Simulation summary

Within PBEsol+DMFT, MnFe9CoPt (P4mm) is found to have a largest lasting moment of a d shell in the paramagnet of 3.017 μB and a largest instantaneous moment of a d shell of 3.344 μB. A neutral niobium vacancy defect (Va<sub>Nb</sub>) (site 2 of 2) in VNb<sub>4</sub>TaN<sub>6</sub> (R3) (supercell of 48 atoms) was studied in PBEsol+DMFT, where its largest lasting moment of a d shell in the paramagnet equals 0.579 μB and its largest instantaneous moment of a d shell equals 1.780 μB.